{"formula": "orthorhombic VPdGeSi", "sg": "#31", "xc": "r2SCAN meta-GGA", "ρ [g/cm³]": 7.295, "average nearest-neighbor distance ⟨dNN⟩ [angstrom]": 2.498, "a-axis length [angstrom]": 2.931, "unit cell dimension b [angstrom]": 5.957, "cell parameter along the c axis [angstrom]": 6.728, "mean bond length between the V site and its 10 nearest neighbours [angstrom]": 2.710}
{"formula": "orthorhombic MgAu₃B", "sg": "#38", "xc": "HSE06 hybrid DFT", "calculated Eg [eV]": 0.00}
{"formula": "hexagonal SrCaNBr", "sg": "#186", "case": "on the lattice of SrCaNI", "xc": "evGW0@r²SCAN", "calculated Eg [eV]": 3.06}
{"formula": "rhombohedral ordered Cs₀.₅K₀.₅Br", "sg": "#166", "case": "at 3 GPa", "xc": "r2SCAN meta-GGA", "softest optical mode frequency at q = 0 (negative if unstable) [cm-1]": 78.00}
{"formula": "monoclinic ordered Hf₀.₅Zr₀.₅SnS₄", "sg": "#12", "xc": "r²SCAN+rVV10", "remark": "doubtful: it includes the strain energy of another functional's geometry", "ZrSnS₄–HfSnS₄ mixing energy (P2/m endmembers as reference) [meV/atom]": 0.235}
{"formula": "half-Heusler ZrCoAs", "case": "+2.4% biaxial strain in the (001) plane", "xc": "r2SCAN meta-GGA", "ρ [g/cm³]": 7.401, "average nearest-neighbor distance ⟨dNN⟩ [angstrom]": 2.542, "distance from zirconium to the closest atom in its first coordination shell [angstrom]": 2.542, "distance from zirconium to the furthest atom in its first coordination sphere [angstrom]": 2.542, "lattice strain perpendicular to the (001) planes [%]": -1.445}
{"formula": "rhombohedral Ga₃AlB₃N₇", "sg": "#160", "case": "at 4 GPa", "xc": "r2SCAN meta-GGA", "a-axis length [angstrom]": 2.910, "cell parameter along the c axis [angstrom]": 50.28, "ρ [g/cm³]": 4.954, "average nearest-neighbor distance ⟨dNN⟩ [angstrom]": 1.678, "distance from aluminum to the closest atom in its first coordination shell [angstrom]": 1.823, "distance from aluminum to the furthest atom in its first coordination sphere [angstrom]": 1.827}
{"formula": "tetragonal Ni₂CuIn", "sg": "#123", "xc": "vdW-DF3-opt2", "direction-averaged resistivity scaling figure of merit (ρ0λ) [10⁻¹⁶ Ω m²]": 15.80, "ρ0λ within the basal plane [10⁻¹⁶ Ω m²]": 20.11, "ρ × λ parallel to the c axis [10⁻¹⁶ Ω m²]": 11.05, "VRH Poisson's ratio": 0.313, "polycrystalline longitudinal sound velocity [km s⁻¹]": 5.087, "shear sound speed (polycrystalline) [km s⁻¹]": 2.653}